DFT results

We ran hybrid DFT (HSE06) on Ga₃BN₃P (space group P3m1) and found that its computed largest spacing between adjacent energy levels near the Fermi level is 1.373 eV and its computed gap between the highest occupied and lowest unoccupied levels is 1.373 eV.

We ran GW (G0W0@r2SCAN) on ordered Al₂Te₂.₅S₀.₅ (space group Cm) and found that its computed VBM–CBM gap is 2.67 eV.

When a free-standing 2D crystal of alpha-tin selenide (space group Pnma) (3-layer) is calculated with r2SCAN+rVV10, the electron effective mass is 0.18 m_e.

We ran DFT (LDA) on the (110) face of V₂In (space group I4/mmm) (d_slab = 4.5 Å) (remark: doubtful: it includes the strain energy of another functional's geometry) and found that its γ_surf is 1.92 J m-2.

We ran optPBE-vdW on the (101̄0) face of YNiSn (space group P6̄2m) (d_slab = 6.2 Å) and found that its average DOS within approximately ±0.2 eV of the Fermi level is 0.838 states/eV per atom.

When the (110) surface of B2 ScZn (space group Pm-3m) (9.3 Å film) is calculated with DFT (r2SCAN), the workfunction is 3.88 eV.

When the (101̄0) face of Nb₄V₂C₃ (space group P31m) (d_slab = 13.7 Å) is calculated with DFT (PBEsol), the average DOS within approximately ±0.2 eV of the Fermi level is 0.637 states/eV per atom.

We ran DFT (r2SCAN) on a free-standing 2D crystal of germanium telluride (space group P3m1) (3-layer) (remark: doubtful) and found that its ionization energy is 4.83 eV.

We ran DFT (r2SCAN) on the (110) face of elpasolite Rb₂NaNiF₆ (d_slab = 11.8 Å) and found that its average DOS within approximately ±0.2 eV of the Fermi level is 0.270 states/eV per atom and its degree of spin polarisation around EF is -0.44 %.

When TiFeCuAl (space group F4̄3m) is calculated with DFT (LDA), the computed VBM–CBM gap is 0.00 eV.

When the neutral V_Te defect (next to 3 Ba, 2 Ca and 1 Sn) in Ba₂CaSnTe₄ (space group P2/m) (32-atom supercell) is calculated with optB88-vdW, the computed largest spacing between adjacent energy levels near the Fermi level is 0.889 eV and the computed gap between the highest occupied and lowest unoccupied levels is 0.548 eV.

When MgCd₆SeTe₆ (space group R3m) is calculated with PBE0, the computed largest spacing between adjacent energy levels near the Fermi level is 2.240 eV and the computed gap between the highest occupied and lowest unoccupied levels is 2.240 eV.

We ran DFT (PBEsol) on the neutral V_Y defect in Mg₈YZn₄ (space group C2/m) (52-atom supercell) and found that its average DOS within approximately ±0.4 eV of the Fermi level is 0.371 states/eV per atom.

We ran hybrid DFT (HSE06) on the (001) surface of IrCo8 (space group I4/mmm) (5.3 Å film) and found that its computed VBM–CBM gap is 0.00 eV.

We ran PET-OMat-S (machine-learned potential) on Fe₃CoPdNi₃ (space group Pmm2) and found that its atomic volume is 11.7 Å³/atom.

We ran hybrid DFT (HSE06) on the (100) face of FeCo₅Zn₂ (space group I4/mmm) (d_slab = 3.9 Å) and found that its computed VBM–CBM gap is 0.00 eV.